Simulation summary

MgOs2O6 (P42/mnm) was studied in r2SCAN (remark: With all its spins parallel, the crystal lies 145 meV per spin above this order in r2SCAN, which is far less than in the model. So its spins don't follow the model, and none of these values can be relied on), where its Néel point equals 759 K, its magnetic transition temperature (MFA) equals 1100 K, its paramagnetic Curie temperature θp equals -1150 K, its bandwidth of spin-wave excitations equals 304 meV, its max. magnon speed equals 110 km s⁻¹ and its slowest magnon speed equals 82 km s⁻¹.

BaAg2RuF8 (No. 10) was studied in r2SCAN, where its net magnetization equals 0.00 μB per atom.